DFT results

Formula; Symmetry; Theory; Remark; Energy of mixing from CsRb4F5 and CsK4F5 in the C2/m structure [meV/atom]
ordered Cs0.2K0.2Rb0.6F; Cm, #8; r²SCAN50+SOC; doubtful: it includes the strain energy of another functional's geometry; 2.445